Computed values

formula	symmetry	system	functional	remark	result
reactant complex of the gas-phase insertion Si(CH3)3(N(CH3)2) + SiHCl → CH3N(CH3)Si(CH3)2SiHClCH3	-	singlet	PW6B95-D3(BJ)//ωB97X-D3(BJ)	not checked against measurements	ΔH_298 with respect to the isolated reactants -121.6 kJ mol⁻¹
amorphous oxide of Ga and Zn in the atomic ratio 5:1	-	O atom (neighbours Ga at 1.82 Å (which has 4 O), Ga at 1.86 Å (4 O), Zn at 2.03 Å (4 O)), defect-free, quenched sample 8, 1 eV broadening, energy scale calibrated to ZnO's measured peak	r2SCAN with a full core hole	such values missed their lab check; a learned potential made the glass	oxygen K-edge XAS onset (0.25 Mb cross-section threshold) 532.56 eV; O K-edge XAS centroid (528–548 eV) 538.65 eV; X-ray absorption peak energy E_p (O K edge, 1st of 4 peaks) 533.9 eV; energy of the 2nd of 4 peaks in the O K-edge XANES 536.3 eV; O K-edge absorption peak energy (3rd of 4 peaks) 539.3 eV; location of the 4th of 4 maxima in the O K-edge absorption cross-section 546.6 eV
2×1-reconstructed (100) face of germanium with one hydrogen atom chemisorbed on every dimer atom	-	band of the C-C stretch of CH3 bonded to C (mixed with the rock of CH3 bonded to C; N-C stretch of CH2 bonded to C and N; the lower in wavenumber of 2 such; 3 modes per cell) at the reacting site after the step Ge-H* + Hf(NEtMe)4 → Ge-Hf(NEtMe)3* + HNEtMe, 1.3 nm² cell	DFT (PBEsol)	the product may have lower forms	harmonic freq. (intensity-weighted avg.) 878 cm⁻¹
NiCl₂(ads) → NiCl(ads) + Cl(ads) on the Ni(111) surface	-	-	RPBE//rev-vdW-DF2	this method puts whole depositions too far uphill	reaction energy at infinite separation of the adsorbed species 0.12 eV
hydrogen-free a-SiOC containing 9 at.% carbon (Si₄₂C₁₀O₆₄ cell)	-	reaction Si-C + HBr → Si-Br + H-C of one molecule with one Si-C bond, at one 1.97 Å bond picked for a low product, with the attacked Si bonded to 3 O and 1 C, and the leaving C to 4 Si at angles of 100°, 110° and 111° to the bond	r2SCAN+rVV10	barely checked against measurements; the glass is a bond-switching model; other bonds change too; probably about 0.2 eV too low, to judge by coupled cluster on molecules; the highest of 2 saddles; a higher saddle may lie on the way	relative TS energy ΔE_TS (w.r.t. the gas-phase reactant and guest-free glass) 1.39 eV; reaction barrier measured from the molecule's most stable state beside the bond 1.84 eV
gaseous PMe2(iPr)	-	name: isopropyldimethylphosphine	binary-encounter-Bethe (BEB) theory on G0W0 levels//ωB97X-D3(BJ)	not checked against measurements	10 eV total electron ionisation (EI) cross-section 0.372 Å²; 12 eV total electron ionisation (EI) cross-section 1.05 Å²; 15 eV total electron ionisation (EI) cross-section 3.02 Å²; 20 eV total electron ionisation (EI) cross-section 7.61 Å²; 30 eV total electron ionisation (EI) cross-section 14.0 Å²; 50 eV total electron ionisation (EI) cross-section 18.8 Å²
SiH3SiH2 adsorbed on Si-terminated NbSi2(10-12) precovered with 7.8 CH3 per nm²	-	1.53 nm² cell	rev-vdW-DF2	this method missed its lab check on clean surfaces; the surface itself rearranges; the layer rearranges into a higher form than its reference, and a lower one may exist; may include a further rebuilding of the surface	formation energy relative to SiH₄(g) and H₂(g) -0.43 eV
vacant N site near the interface of Si₃N₄ on both polar faces of GaN	-	2.2 Å into the amorphous Si3N4 from interface 2, the N face, (000-1), of GaN against Si3N4, at a site bonded to 3 Si	HSE06 hybrid DFT	one site in one model	total spin magnetization in charge state -1 0.00 μB; shortest Si···Si separation across the vacancy, charge state -1 2.62 Å
amorphous oxide of In and Ga in the atomic ratio 1:1	-	O atom (bonded to 1 In and 2 Ga; 3.98 Å from the defect) at interstitial H (charge +1; as a hydroxyl; nearest metals Ga at 2.5 Å, In at 2.6 Å, In at 2.9 Å, Ga at 3.1 Å and Ga at 3.2 Å)	LAK on r2SCAN geometries	such values missed their lab check; a learned potential made the glass	¹⁷O quadrupolar coupling constant C_Q 6.26 MHz
a-In–Ga–Zn–O with cation ratio In:Ga:Zn = 2:3:1	-	O atom (bonded to 3 Ga at 1.81 to 1.90 Å), defect-free, quenched sample 6	r2SCAN with semicore states	such values missed their lab check; a learned potential made the glass	¹⁷O quadrupolar coupling constant C_Q 6.08 MHz
amorphous Al2O3 with 7.2 F per nm²	-	ligand transfer F* + HI → I* + HF, which hands I to a top Al atom (originally bonded to 2 O and 2 F), 1.11 nm² cell	r2SCAN+rVV10	one patch of a glass that a learned potential made; the surface is metastable, as it has a lower form	zero-point vibrational energy correction to the barrier from the adsorbed state -0.05 eV; ZPVE correction to the saddle-point energy relative to isolated reactants -0.01 eV; ZPE contribution to the adsorption energy of the unreacted adsorbed state 0.04 eV; ZPE(separated products) − ZPE(separated reactants) 0.06 eV
chlorine incorporated in place of oxygen in an amorphous oxide of In, Ga and Zn in the atomic ratio 4:2:3	-	Fermi level at the conduction band minimum, against ½Cl2 and ½O2	HISS	a learned potential made the glass; not checked against measurements; some of its traps are shallow in r2SCAN, and may ionise in a larger cell	formation energy standard deviation among defect sites, charge -1 0.80 eV
amorphous In-Ga-Zn oxide (In:Ga:Zn = 5:1:3)	-	O atom (bonded to 4 In at 2.07 to 2.46 Å), defect-free, quenched sample 5	LAK on r2SCAN geometries	such values missed their lab check; a learned potential made the glass	¹⁷O quadrupolar coupling constant C_Q 1.76 MHz
Zn diffusion along the Σ11 (113)[11̄0] symmetric tilt grain boundary in fcc Ir	-	-	RPBE	the same calculation in r2SCAN missed its lab check	energy penalty for substitutional occupancy by Zn relative to its most stable state there 0.00 eV; relative energy of the substitutional Zn–vacancy pair on Ir sites, referenced to the most stable Zn state there 1.12 eV
Si0.5Ge0.5(100)-(2×1), with one Cl on each dimer atom	-	etch step (*Si)GeCl3 + *Si-Cl → *Si-*Si + GeCl4(g), where the two that stay were already bonded before the step (GeCl4 leaving, with a neighbour's Cl; once the site has reacted with 2 HCl), at the Ge that starts bonded to Cl at 2.15, Cl at 2.15, Cl at 2.15 and Si at 2.43 Å, whose 2.43 Å bond breaks, 1.22 nm² cell	HSE06-D3(BJ)//r2SCAN+rVV10 with a ωB97M-V cluster correction	r2SCAN+rVV10 missed its lab check on desorption; includes the strain of a crowded layer; may include the relief of strain in an etched pit; one random arrangement of the alloy	ΔE_rxn (to separated products) 2.08 eV
monoclinic ZrO2	P21/c	Tc on Zr's site, charge +1, spin 1, about C1 symmetry, nucleus: O with 1 Tc at 1.92 Å and 2 Zr at 2.16 to 2.23 Å, 1.92 Å from the atom with the most spin	r2SCAN on HSE06 geometries	in a test radical the isotropic part was over 25% off the all-electron value	isotropic ¹⁷O hyperfine constant A_iso -7.61 MHz; ¹⁷O anisotropic hfi parameter (A∥ − a)/2 -5.25 MHz
zinc-blende GaAs	F-43m	Fe on Ga's site, net spin 5 μB at charge 0 and 4 μB at charge -1	HSE06 hybrid DFT	-	mass-weighted displacement ΔQ between charge states 0 and -1 1.14 amu^½ Å; largest atom displacement on changing charge state, 0/-1 0.03 Å
α-cristobalite SiO₂(101) with OSiMe3 and OH coverages of 2.4 and 2.4 nm⁻²	-	C atom (in a molecule with no bond to the surface; bonded to 2 H, O and C; one of 4 alike) of intact adsorbed Si(OEt)4, coverage 0.61 per nm²	r2SCAN ΔSCF on r2SCAN+rVV10 geometries	not checked against measurements; one of several forms of this termination	ΔE_B(C 1s) relative to gas-phase tetraethyl orthosilicate (C bonded to 2 H, O and C) -0.64 eV; initial-state part of the C 1s shift (relative to C bonded to 2 H, O and C in gaseous Si(OEt)4) 0.24 eV; final-state (screening) part of the C 1s shift (relative to C bonded to 2 H, O and C in gaseous Si(OEt)4) -0.88 eV
monoclinic hafnium dioxide	P2₁/c	niobium–indium complex (Nb_{Hf}–In_{Hf}), charge 0	r2SCAN meta-GGA	such values missed their lab check	O 1s binding energy shift relative to defect-free bulk in the initial-state approximation (single atom 1.2 Å from the defect centre) 0.64 eV; O 1s binding energy shift relative to defect-free bulk in the initial-state approximation (single atom 1.4 Å from the defect centre) 0.02 eV; O 1s binding energy shift relative to defect-free bulk in the initial-state approximation (single atom 2.5 Å from the defect centre) -0.26 eV; O 1s binding energy shift relative to defect-free bulk in the initial-state approximation (single atom 2.7 Å from the defect centre) 0.32 eV; O 1s binding energy shift relative to defect-free bulk in the initial-state approximation (single atom 2.8 Å from the defect centre) -0.09 eV; O 1s binding energy shift relative to defect-free bulk in the initial-state approximation (single atom 2.9 Å from the defect centre) 0.35 eV
silicon carbodiimide nitride (Si₂CN₄)	Aea2	cobalt-on-silicon substitution, with the pure elements as reservoirs	HSE06 hybrid DFT	a hybrid suits this metal reservoir poorly; not checked against measurements	formation energy for E_F in the middle of the band gap 3.68 eV; favored charge state for the Fermi level at the gap center -2 e; energy of formation for net charge +1 with the electron chemical potential at the VBM 5.56 eV; energy of formation for net charge 0 with the electron chemical potential at the VBM 5.75 eV; energy of formation for net charge -1 with the electron chemical potential at the VBM 6.67 eV; energy of formation for net charge -2 with the electron chemical potential at the VBM 9.46 eV
β-Si3N4(0001) with 6.0 OH and 6.0 NH per nm²	-	band of the O-H stretch of hydrogen-bonded OH bonded to Si (4 modes per cell) at the reacting site before the step O-H* + Hf(NMe2)4 → O-Hf(NMe2)3* + HNMe2, 1.5 nm² cell	DFT (PBEsol)	such values missed their lab check in r2SCAN+rVV10	harmonic freq. (intensity-weighted avg.) 3271 cm⁻¹
intermediate in the gas-phase formation of NiHBr(CO)₃ from Ni(CO)₃ and HBr via oxidative addition	-	singlet, with both the old and the new bonds	PW6B95-D3(BJ)//ωB97X-D3(BJ)	not checked against measurements	ΔH_298 with respect to the isolated reactants -7.0 kJ mol⁻¹
the gas-phase ligand exchange Cu(iPr-amd) + SiH2Cl2 → CuH + SiHCl2N(C(CH3)(NCH(CH3)2))(CH(CH3)2)	-	iPr-amd: N,N'-diisopropylacetamidinate	transition-state theory with Eckart tunneling on PW6B95-D3(BJ)//ωB97X-D3(BJ)	not checked against measurements; overstated, as the saddle lies below the reactants	log10(k_∞/cm³ molecule⁻¹ s⁻¹) at 100 °C -15.3; log10(k_∞/cm³ molecule⁻¹ s⁻¹) at 200 °C -15.5; log10(k_∞/cm³ molecule⁻¹ s⁻¹) at 300 °C -15.6; log10(k_∞/cm³ molecule⁻¹ s⁻¹) at 400 °C -15.6
interstitial O atom in the vicinity of the a-Al₂O₃/a-InGaZnO₄ interface	-	6.0 Å into the amorphous InGaZnO4 from interface 2, bonded to 2 O at charge +2, bonded to 1 Ga + 3 In + 1 Zn at charge -2	HSE06 hybrid DFT	one site in one model	total spin magnetization in charge state -1 1 μB; minimum bond length at the O atom (O–Ga bond), charge state -1 1.910 Å; intrinsic atomic orbital (IAO) partial charge of O in charge state -1 -0.66 e; largest atomic Hirshfeld spin population, on O, charge state -1 0.55 μB